First-principles data

Task: estimate the r2SCAN meta-GGA result for the (001) facet of tetragonal B₂C₂Y [P4/mbm, #127] (outermost layer half a plane of Y, subsurface B₂C₂).
Answer: surface energy 1.77 J/m²

Q: What does r2SCAN+rVV10 give for the (001) facet of orthorhombic bismuth selenobromide (BiSeBr) [Pnma, #62] (outermost layer Br, subsurface Bi)?
A: The direction-averaged surface stress (tensile positive) is 0.0 N/m.

Task: estimate the r2SCAN meta-GGA result for the (112̄1) facet of C40 HfSn₂ (outermost layer HfSn₂, subsurface HfSn₂ and HfSn₂).
Answer: work function Φ 4.18 eV

Q: What does r2SCAN+rVV10 with HSE06 band edges give for Se on Ge's site in Ge4SeS3 [P-1] (site 2i at 0.24 0.86 0.37) (remark: further charges may be stable)?
A: The (0/2-) level relative to the valence band maximum is 0.78 eV and the (0/2-) level's depth below the conduction band minimum is 0.85 eV.

Q: What does r2SCAN meta-GGA give for the (110) facet of monoclinic Ga₂P₄Sr₃ [C2/c, #15] (outermost layer Sr, subsurface P)?
A: The surface energy is 0.72 J/m².

Q: What does r2SCAN+rVV10 with HSE06 band edges give for Ni on Mg's site in wurtzite MgTe [P63mc] (in the growth that favours it most)?
A: The charge-state +2 formation energy (E_F at the VB maximum) is 1.33 eV, the charge-state +1 formation energy (E_F at the VB maximum) is 0.65 eV, the charge-state 0 formation energy (E_F at the VB maximum) is 1.05 eV, the charge-state -1 formation energy (E_F at the VB maximum) is 3.06 eV and the charge-state -2 formation energy (E_F at the VB maximum) is 6.64 eV.

Task: estimate the r2SCAN with HSE06 band edges result for a vacancy on the silicon sublattice (V_Si) in tetragonal ordered ZnGe₀.₅Si₀.₅P₂ [I4̄, #82].
Answer: zero-phonon line for electron capture in charge state +1 1.41 eV, lattice relaxation energy for electron capture by the +1 charge state 0.35 eV, E_em (radiative e⁻ capture, initial charge +1) 1.06 eV and emission linewidth at room temperature for electron capture by the +1 charge state 0.33 eV

Task: estimate the DD-RSH-CAM result for a native oxygen interstitial (Oᵢ) in alpha-lead(II) oxide [P4/nmm, #129] (remark: further charges may be stable).
Answer: (0/2-) level relative to the valence band maximum 1.73 eV and (0/2-) level's depth below the conduction band minimum 0.64 eV

Task: estimate the r2SCAN meta-GGA result for the (001) facet of tetragonal Cu₂ScSi₂ [I4/mmm, #139] (outermost layer Si, subsurface Sc).
Answer: work function Φ 5.09 eV

Task: estimate the r2SCAN meta-GGA result for the (010) facet of monoclinic PtSe₅Y₆ [C2/m, #12] (outermost layer Se, subsurface Se and 2 Y).
Answer: direction-averaged surface stress (tensile positive) 0.0 N/m

Task: estimate the HSE06 hybrid DFT result for rhombohedral vanadium diselenide (VSe₂) [R3m, #160].
Answer: calculated monolayer energy gap 0.92 eV

Task: estimate the r2SCAN+U result for the (100) surface of Ba3CrO5 [I4/mcm] (ending in Ba over 2 O, from the bulk band edges) (remark: The ionisation energy lies outside the usual range, so it may be wrong).
Answer: electron affinity χ -0.37 eV